orthorhombic Ga3Mo3Nb3TiSc2 (Cmm2, #35) by r²SCAN -> average distance d_avg from Sc to the 14 nearest atoms 3.020 Å